Simulation summary

Formula  Space group  Case  Functional  Electron work function [eV]
YPd2Sn  -  (110) film, about 7 Å thick, with Rh for the outermost Pd  DFT (LDA)  4.02
Mg2Au2Ag3  C2/m  (001)-oriented surface, 12.9 Å thick  DFT-PBEsol  4.24
InGe6Te8  R-3  sheet, 2 ML  r²SCAN+rVV10  5.12
Co4Ni  Immm  (001)-oriented surface, 12.2 Å thick  DFT-r2SCAN  4.33
TiNb2Mo3  P4/mmm  (110)-oriented surface, 6.7 Å thick  DFT-HSE06  4.72
Mo2Rh2Pt5  C2/m  (100) surface, 8.2 Å film  TASK  4.57
ScTe3  Cmcm  sheet, 1 monolayer  N12-SX  4.50
IrPtGe4  I41/amd  (110)-oriented surface, 8.4 Å thick  DFT-r2SCAN  4.88
MoRu6  -  (001) film, film thickness ~12 Å, {210}-oriented with respect to the parent cubic axes, Co in place of the outermost Ru  DFT (LDA)  4.74
Sc3Zr  P-6m2  (11-20)-oriented surface, 8.1 Å thick  DFT-PBEsol  3.16
TaRh6Pt5  Cmmm  (010)-oriented surface, 11.6 Å thick  r²SCAN+SOC  5.15
Sc4Pt2CuZn  R-3m  (11-20) surface, 6.9 Å film  DFT-r2SCAN  3.69
TaPt2  I4/mmm  (110) surface, 9.5 Å film  DFT-HSE06  5.01
Mg5Rh6Sn  Cmmm  (010)-oriented surface, 19.7 Å thick  DFT-r2SCAN  4.32
GdCo2B2  -  (101) film, thickness ~10 Å, Ir replacing the outermost Co atoms  DFT-HSE06  5.19
Nb2FePd  P4/mmm  (110) surface, 6.0 Å film  DFT-PBEsol  4.31